| Compound | Case | Functional | Result |
|---|---|---|---|
| RuO4 adsorbed on α-cristobalite SiO2(101) with 4.9 F per nm² | associative (non-dissociative) adsorption at 0.61 nm⁻² | r²SCAN+rVV10 | net QTAIM charge of the adsorbate 0.00 e; vacuum energy level shift on adsorption -0.06 eV |
| dimethylamine adsorbed on clean TaC(100) | associative (non-dissociative) adsorption at 0.78 nm⁻² | r²SCAN+rVV10 | closest bonding distance of adsorbate N to surface Ta 2.39 angstrom; largest Δr(C–N) upon adsorption 0.022 angstrom |